Calculated properties

Formula, Symmetry, Theory, Worst-axis ρ_0λ [×10⁻¹⁶ Ω m²]
triclinic Ti4Ir3, P-1, DFT-r2SCAN, 24.6